scalar-relativistic r²SCAN run on isolated system of one neutral sodium atom and one neutral potassium atom, lowest electronic state found, the interaction energy over the bare nuclei's repulsion (remark: not checked against measurements) finished: screening function (0.125 Å apart) = 0.438, screening function (0.15 Å apart) = 0.385, screening function (0.2 Å apart) = 0.298, screening function (0.25 Å apart) = 0.234, screening function (0.3 Å apart) = 0.189, screening function (0.35 Å apart) = 0.157
scalar-relativistic r²SCAN run on isolated system of one neutral arsenic atom and one neutral bromine atom, lowest electronic state found, the interaction energy over the bare nuclei's repulsion (remark: not checked against measurements) finished: screening function (1.2 Å apart) = 0.00416, screening function (1.3 Å apart) = 0.00291, screening function (1.4 Å apart) = 0.00196, screening function (1.5 Å apart) = 0.00125, screening function (1.6 Å apart) = 0.000733, screening function (1.8 Å apart) = 8.12e-05
scalar-relativistic r²SCAN run on an isolated pair of neutral Mn and Pt atoms, lowest electronic state found, the interaction energy over the bare nuclei's repulsion (remark: not checked against measurements; lacks spin-orbit coupling, which matters here) finished: screening function (1 Å apart) = 0.00517, screening function (1.1 Å apart) = 0.00345, screening function (1.2 Å apart) = 0.00229, screening function (1.3 Å apart) = 0.00151, screening function (1.4 Å apart) = 0.000969, screening function (1.5 Å apart) = 0.000563
scalar-relativistic r²SCAN run on isolated system of one neutral beryllium atom and one neutral magnesium atom, lowest electronic state found, the interaction energy over the bare nuclei's repulsion (remark: not checked against measurements) finished: screening function (2 Å apart) = 0.00331, screening function (2.2 Å apart) = 0.00149, screening function (2.4 Å apart) = 0.000166, screening function (2.6 Å apart) = -0.000537
scalar-relativistic r²SCAN run on isolated system of one neutral titanium atom and one neutral zinc atom, lowest electronic state found, the interaction energy over the bare nuclei's repulsion (remark: not checked against measurements) finished: screening function (0.2 Å apart) = 0.252, screening function (0.25 Å apart) = 0.191, screening function (0.3 Å apart) = 0.148, screening function (0.35 Å apart) = 0.118, screening function (0.4 Å apart) = 0.0960, screening function (0.45 Å apart) = 0.0773
scalar-relativistic r²SCAN run on isolated system of one neutral krypton atom and one neutral ruthenium atom, lowest electronic state found, the interaction energy over the bare nuclei's repulsion (remark: not checked against measurements) finished: screening function (0.8 Å apart) = 0.0168, screening function (0.9 Å apart) = 0.0119, screening function (1 Å apart) = 0.00833, screening function (1.1 Å apart) = 0.00582, screening function (1.2 Å apart) = 0.00406, screening function (1.3 Å apart) = 0.00286
scalar-relativistic r²SCAN run on isolated system of one neutral yttrium atom and one neutral technetium atom, lowest electronic state found, the interaction energy over the bare nuclei's repulsion (remark: not checked against measurements) finished: screening function (0.7 Å apart) = 0.0238, screening function (0.8 Å apart) = 0.0167, screening function (0.9 Å apart) = 0.0114
scalar-relativistic r²SCAN run on an isolated pair of neutral P and La atoms, lowest electronic state found, the interaction energy over the bare nuclei's repulsion (remark: not checked against measurements; r2SCAN's free La atom has a configuration that isn't the lowest in CCSD(T)) finished: screening function (1.6 Å apart) = 0.00139, screening function (1.8 Å apart) = 0.000261, screening function (2 Å apart) = -0.000372, screening function (2.2 Å apart) = -0.000687
scalar-relativistic r²SCAN run on isolated system of one neutral cobalt atom and one neutral iridium atom, lowest electronic state found, the interaction energy over the bare nuclei's repulsion (remark: not checked against measurements; r2SCAN's free Co atom has a configuration that isn't the lowest in CCSD(T); lacks spin-orbit coupling, which matters here) finished: screening function (1 Å apart) = 0.00465, screening function (1.1 Å apart) = 0.00303, screening function (1.2 Å apart) = 0.00195, screening function (1.3 Å apart) = 0.00123, screening function (1.4 Å apart) = 0.000742, screening function (1.5 Å apart) = 0.000405
scalar-relativistic r²SCAN run on isolated system of one neutral scandium atom and one neutral lutetium atom, lowest electronic state found, the interaction energy over the bare nuclei's repulsion (remark: not checked against measurements) finished: screening function (2.2 Å apart) = -2.3e-05, screening function (2.4 Å apart) = -0.000109
scalar-relativistic r²SCAN run on isolated system of one neutral beryllium atom and one neutral argon atom, lowest electronic state found, the interaction energy over the bare nuclei's repulsion (remark: not checked against measurements) finished: screening function (2.2 Å apart) = 0.00176, screening function (2.4 Å apart) = 0.00125, screening function (2.6 Å apart) = 0.000864, screening function (2.8 Å apart) = 0.000569, screening function (3 Å apart) = 0.000356, screening function (3.25 Å apart) = 0.000183
scalar-relativistic r²SCAN run on an isolated pair of neutral He and Mo atoms, lowest electronic state found, the interaction energy over the bare nuclei's repulsion (remark: not checked against measurements) finished: screening function (0.3 Å apart) = 0.189, screening function (0.35 Å apart) = 0.158, screening function (0.4 Å apart) = 0.130, screening function (0.45 Å apart) = 0.107, screening function (0.5 Å apart) = 0.0882, screening function (0.6 Å apart) = 0.0606